Computed values

monoclinic GaAlS<sub>3</sub> (Cc), temperature: 300
functional: DFT-r2SCAN
c-axis lattice thermal conductivity at 300 K from the Boltzmann transport equation with r2SCAN: 12.55 W m-1 K-1

monoclinic Sr<sub>3</sub>IrO<sub>6</sub> (P2<sub>1</sub>/c)
functional: Boltzmann equation in the hybrid HSE06
remark: without scattering by spins
lattice thermal conductivity anisotropy ratio κ<sub>max</sub>/κ<sub>min</sub> at 300 K (BTE, HSE06): 1.21
min. principal κ<sub>L</sub> (300 K, BTE, HSE06): 1.76 W m-1 K-1
mean phonon thermal conductivity at 300 K from Boltzmann transport with the HSE06 hybrid functional: 1.95 W m-1 K-1
orientation-averaged phonon thermal conductivity at 300 K for a crystallite size of 50 nm, calculated with the HSE06 hybrid functional: 1.4 W m-1 K-1

Al2S3 (I41/amd)
functional: DFT-r2SCAN
lattice thermal conductivity along the a axis at 300 K from the Boltzmann transport equation with r2SCAN: 6.15 W m-1 K-1
lattice thermal conductivity along the b axis at 300 K (BTE, r2SCAN): 6.15 W m-1 K-1
c-axis lattice thermal conductivity at 300 K from the Boltzmann transport equation with r2SCAN: 5.83 W m-1 K-1
κ-weighted median phonon MFP (r2SCAN, BTE, 300 K): 70.4 nm
average lattice thermal conductivity κ<sub>L</sub> at 300 K without isotope scattering (Boltzmann transport equation, r2SCAN): 6.06 W m-1 K-1
4ph scattering rate Γ<sub>4ph</sub> normalised by the total rate for heat-carrying modes at 300 K (BTE with r2SCAN force constants): 3.5 %

CsCl-type InTe
functional: r2SCAN+rVV10
ρ<sub>calc</sub>: 7.17 g/cm³
energy relative to competing phases: 322 meV per atom
cohesive energy: 2.69 eV/atom
density of states at the Fermi level: 0.58 per eV per atom
experiment: InTe (tetragonal, I4/mcm): density = 6.29 g/cm³